DFT results

Crystal  Case  Functional  Remark  Site-projected net spin of p character (PAW sphere) [electrons]
low quartz (silicon(IV) oxide)  Mg_Si–Hᵢ center, charge 0, spin 1/2, about C1 symmetry, nucleus: O with 1 Si at 1.62 Å and 1 Mg at 1.87 Å, 2.61 Å from the atom with the most spin  hybrid DFT (HSE06)  -  0.385
monoclinic hafnium dioxide  Y_Hf defect, charge 0, spin 1/2, about C1 symmetry, nucleus: O with 3 Hf at 2.05 to 2.16 Å, 2.62 Å from the atom with the most spin  hybrid DFT (HSE06)  a lower, rearranged state exists  0.076